With derived from HSE06, and from the study of doping limits (r2SCAN, against HSE06's band edges), we obtain for CdGe2Li4Se6Te (space group Cc) a span between the two doping limits of 0.73 eV. With derived from HSE06, and from the study of doping limits (r2SCAN+rVV10, against HSE06's band edges), we obtain for KNbS14W6 (space group P-6) a span between the two doping limits of 0.14 eV. With derived from HSE06, and from the study of doping limits (r2SCAN, against HSE06's band edges), we obtain for La3O6Tl (space group Ia-3) a span between the two doping limits of 0.32 eV. With derived from HSE06, and from the study of doping limits (r2SCAN+rVV10, against HSE06's band edges), we obtain for LiMg2Al9Sb8Te4 (space group I222) a span between the two doping limits of 0.34 eV. With derived from HSE06, and from the study of doping limits (r2SCAN, against HSE06's band edges), we obtain for Li3Ga6N7 (space group R-3m) a span between the two doping limits of -0.34 eV. With derived from HSE06, and from the study of doping limits (r2SCAN+rVV10, against HSE06's band edges), we obtain for SbScSe6Si2 (space group R3) a span between the two doping limits of 1.09 eV. Calculations on Li2MgSe2SiTe2 (space group Pc) with derived from HSE06, and from the study of doping limits (r2SCAN, against HSE06's band edges) yield a span between the two doping limits of 0.73 eV. With derived from HSE06, and from the study of doping limits (r2SCAN, against HSE06's band edges), we obtain for O9Re2Sm3 (space group P-1) a span between the two doping limits of 1.49 eV. Calculations on Ge2LiP3Si (space group Pmc2_1) with derived from HSE06, and from the study of doping limits (r2SCAN, against HSE06's band edges) yield a span between the two doping limits of 0.52 eV. With derived from HSE06, and from the study of doping limits (r2SCAN, against HSE06's band edges), we obtain for Li2Se4Si2Te2Zn (space group P1) a span between the two doping limits of 0.31 eV. With derived from HSE06, and from the study of doping limits (r2SCAN, against HSE06's band edges), we obtain for AlGe2LiP4 (space group I-4) a span between the two doping limits of 0.65 eV. With derived from HSE06, and from the study of doping limits (r2SCAN, against HSE06's band edges), we obtain for chalcopyrite ZnGeP2 (space group I-42d) a span between the two doping limits of 1.81 eV. Calculations on GaMg2NaTe4 (space group I-4) with derived from HSE06, and from the study of doping limits (r2SCAN+rVV10, against HSE06's band edges) yield a span between the two doping limits of 0.37 eV. With derived from HSE06, and from the study of doping limits (r2SCAN, against HSE06's band edges), we obtain for Ag4LuS8Sc3 (space group R3m) a span between the two doping limits of 0.58 eV. Calculations on Al2GeSe (space group I-42d) with derived from HSE06+D3, and from the study of doping limits (r2SCAN, against HSE06's band edges) yield a span between the two doping limits of 1.11 eV. Calculations on Al3Cu2MgPS5 (space group P-4m2) with derived from HSE06, and from the study of doping limits (r2SCAN, against HSE06's band edges) yield a span between the two doping limits of 0.56 eV. Calculations on HgCd2Se3 (space group Cc) with derived from HSE06, and from the study of doping limits (r2SCAN+rVV10, against HSE06's band edges) yield a span between the two doping limits of 1.61 eV. Calculations on ordered ZnZr0.5Ti0.5N2 (space group Pc) with derived from HSE06, and from the study of doping limits (r2SCAN, against HSE06's band edges) yield a span between the two doping limits of 1.03 eV. With derived from HSE06, and from the study of doping limits (r2SCAN, against HSE06's band edges), we obtain for Al4Cu3PS6 (space group R3) a span between the two doping limits of 1.24 eV. With derived from HSE06, and from the study of doping limits (r2SCAN+rVV10, against HSE06's band edges), we obtain for Al5CuS4Te4 (space group P1) a span between the two doping limits of 0.92 eV. Calculations on Li2GaAlSi4As8 (space group P-4) with derived from HSE06, and from the study of doping limits (r2SCAN, against HSE06's band edges) yield a span between the two doping limits of 0.69 eV. Calculations on Zn5I2O12 (space group P312) with derived from HSE06, and from the study of doping limits (r2SCAN, against HSE06's band edges) yield a span between the two doping limits of 0.14 eV. With derived from HSE06, and from the study of doping limits (r2SCAN, against HSE06's band edges), we obtain for chalcopyrite AgAlSe2 (space group I-42d) a span between the two doping limits of 1.68 eV. With derived from HSE06, and from the study of doping limits (r2SCAN, against HSE06's band edges), we obtain for Ag2O2Zn (space group P4_12_12) a span between the two doping limits of 1.96 eV. Calculations on BrPZn2 (space group I-42d) with derived from HSE06, and from the study of doping limits (r2SCAN, against HSE06's band edges) yield a span between the two doping limits of 1.12 eV. Calculations on AlGeLiSe4 (space group I-4) with derived from HSE06, and from the study of doping limits (r2SCAN+rVV10, against HSE06's band edges) yield a span between the two doping limits of 1.24 eV. Calculations on AgAlO4Zn2 (space group Pmn2_1) with derived from HSE06, and from the study of doping limits (r2SCAN, against HSE06's band edges) yield a span between the two doping limits of 1.00 eV. Calculations on Mg6SSe5 (space group C2/m) with derived from HSE06, and from the study of doping limits (r2SCAN, against HSE06's band edges) yield a span between the two doping limits of 3.01 eV. Calculations on H4P2Sr3 (space group R-3m) with derived from HSE06, and from the study of doping limits (r2SCAN+rVV10, against HSE06's band edges) yield a span between the two doping limits of 0.52 eV. Calculations on Li2Mg2Se6Si3Te3 (space group P1) with derived from HSE06, and from the study of doping limits (r2SCAN, against HSE06's band edges) yield a span between the two doping limits of -0.21 eV. Calculations on ordered LiIn0.5Ga0.5SiTeSe3 (space group P1) with derived from HSE06, and from the study of doping limits (r2SCAN+rVV10, against HSE06's band edges) yield a span between the two doping limits of 0.74 eV. With derived from HSE06, and from the study of doping limits (r2SCAN, against HSE06's band edges), we obtain for Li4Mg2GeSi3Te4S8 (space group P1) a span between the two doping limits of 0.54 eV.